gaseous SiHMe3, name: trimethylsilane / G0W0@ωB97X-D3(BJ)//ωB97X-D3(BJ) / electron binding energy of occupied level 1, numbered downward from the highest with degenerate levels taken together: 11.1 eV / electron binding energy of occupied level 2, numbered downward from the highest with degenerate levels taken together: 11.4 eV / electron binding energy of occupied level 3, numbered downward from the highest with degenerate levels taken together: 13.7 eV / electron binding energy of occupied level 4, numbered downward from the highest with degenerate levels taken together: 13.9 eV / electron binding energy of occupied level 5, numbered downward from the highest with degenerate levels taken together: 14.4 eV / electron binding energy of occupied level 6, numbered downward from the highest with degenerate levels taken together: 14.7 eV
reaction Ni(iPr-dad)* → Ni(CH3CH(CH3)NCHCHNC(CH3)CH3)* + H* on Al-terminated Ni2Al3(10-11), iPr-dad: 1,4-diisopropyl-1,4-diazabutadiene / harmonic transition-state theory on optB88-vdW//rev-vdW-DF2 (remark: the same calculation in rev-vdW-DF2 missed its lab check on barriers) / log10 kf(200 °C) in s⁻¹: 5.1 / log10 kf(300 °C) in s⁻¹: 6.5 / log10 kf(400 °C) in s⁻¹: 7.5 / log10 of the site-normalized backward rate constant in s⁻¹ at unit coverages, 300 °C: 6.6
Co (space group Fm-3m), solute In on the (111) surface, unreconstructed, with the B step (close-packed, with a triangular microfacet), on the vicinal (332) surface with terraces 11.3 Å wide, one In per 7.3 Å of step / GGA-PBEsol (remark: the same calculation in r2SCAN+rVV10 missed its lab check) / energy gain on moving from the preferred terrace site to the preferred step site (positive if more stable at the step): 0.34 eV / ΔE_step per unit step length (In, terrace → step): -47 meV/Å / dilute-limit Boltzmann estimate of log10(best step site occupancy/best terrace site occupancy) at 25 °C: 5.8 / dilute-limit Boltzmann estimate of log10(best step site occupancy/best terrace site occupancy) at 200 °C: 3.6 / dilute-limit Boltzmann estimate of log10(best step site occupancy/best terrace site occupancy) at 400 °C: 2.6
Ge(100)-(2×1), with one SH and one H on each dimer, and every SH on the same side of the row, band of the bend of SH bonded to Ge (mixed with the rock of CH3 bonded to Si; one mode per cell) at the reacting site after the step S-H* + SiMe3(NMe2) → S-SiMe3* + HNMe2, 1.3 nm² cell / GGA-PBEsol (remark: not checked against measurements; the product may have lower forms) / IR intensity per cell from the dynamic dipole normal to the surface: 0.3 km/mol
pristine Ta(110), ordered monolayer of the phosphonic acid C6H2F5O3P (R-PO(OH)2 → RPO3H* + ½ H2, R = pentafluorophenyl) / optB88-vdW on rev-vdW-DF2 geometries (remark: not checked against measurements; a small difference, which magnifies errors) / reaction energy per additional molecule as coverage goes from 3.26 to 3.72 nm⁻² (negative if favourable): -2.1 eV / reaction energy per additional molecule as coverage goes from 3.72 to 4.35 nm⁻² (negative if favourable): -3.7 eV
single Si adatom on diamond(111):H with every top C atom bearing one H / GGA-PBEsol (remark: not checked against measurements) / energy change on adsorbing an isolated atom on the surface (negative if bound): -0.527 eV
CH2OH adsorbed on Ru(10-15) precovered with 0.6 cymene per nm², 1.69 nm² cell, cymene: p-cymene / rev-vdW-DF2 (remark: the search may have missed a lower arrangement of the layer) / nearest surface Ru distance from adsorbate C: 2.10 angstrom / nearest surface Ru distance from adsorbate O: 2.22 angstrom / C–H bond distance in the adsorbate: 1.10 angstrom / C–O bond distance in the adsorbate: 1.47 angstrom / O–H bond distance in the adsorbate: 0.99 angstrom
pseudomorphic Al0.25Ga0.75N on GaN(0001), Ga atom (bonded to 3 N at 1.94 Å; 2.0 Å from the defect's centre; 1.0 Å into the Al0.25Ga0.75N from the interface at the N face (000-1) of GaN) at an N vacancy (charge +1; 1.6 Å into the Al0.25Ga0.75N from the interface at the N face (000-1) of GaN) in a stack / HSE06 ΔSCF (remark: atoms' shifts narrowly missed their lab check; one small model of the interface; the alloy is an ordered stand-in) / Ga 2p core-level shift relative to the same atom in the defect-free structure: 0.57 eV
otherwise H-terminated Si(111), reaction Br* + H* → HBr(g) (recombinative desorption) at two neighbouring top atoms (Si-Br and Si-H), 1.15 nm² surface cell / r²SCAN+rVV10 / zero-point contribution to the reaction energy, products at infinite separation: -0.08 eV
In2O3(111) (bixbyite, hydroxylated, bridging OH: 3.4 nm⁻²), C atom (in C5H7O2; bonded to O and 2 C; one of 2 alike) of reacted acetylacetone (enol) (split into C5H7O2 (on In) and H (on O)), adsorbed at a surface density of 0.56 × 10¹⁴ per cm² / r²SCAN ΔSCF on r²SCAN+rVV10 geometries (remark: not checked against measurements; other products may be lower) / initial-state part of the C 1s shift (relative to C bonded to O and 2 C in gaseous Hacac, C-O 1.25 Å, C-C 1.43 to 1.50 Å): -0.06 eV
hexagonal La2O3(0001) hydroxylated to 10.0 OH groups/nm², O atom (in C4H13N2OTi; bonded to H and Ti; accepting an H bond from O) of the adsorbed product of the step O-Ti(NMe2)3* + H2O → O-Ti(NMe2)2(OH)* + HNMe2 (earlier: Ti(NMe2)4 binds at O-H and loses NMe2 as HNMe2), adsorbed at a surface density of 0.83 × 10¹⁴ per cm² / r²SCAN ΔSCF on r²SCAN+rVV10 geometries (remark: its lab check passed, but had no case like this; one of several forms of this termination; the surface is metastable, as it has a lower form; the substrate's O line converged slowly; the product may have lower forms; a little less sure, as it converged slowly) / ΔEB(O 1s) relative to the substrate line: 2.83 eV / O 1s final-state shift vs. the substrate line: 1.42 eV
GaN(0001) with an overlayer of Al2O3, O atom (bonded to 2 Al at 1.94 to 1.96 Å and 2 Ga at 2.01 to 2.07 Å; 4.4 Å from the defect's centre; 0.8 Å into the amorphous Al2O3 from the interface at the Ga face (0001) of GaN) at an N vacancy with added 2 F (charge +1; 1.1 Å into the GaN from the interface at the Ga face (0001) of GaN) in a stack / HSE06 ΔSCF (remark: atoms' shifts narrowly missed their lab check; one small model of the interface; the glass has partly ordered; includes a wider rearrangement of the stack) / O 1s core-level shift with respect to the mean binding energy in the interior of a-Al2O3 without the defect: -0.48 eV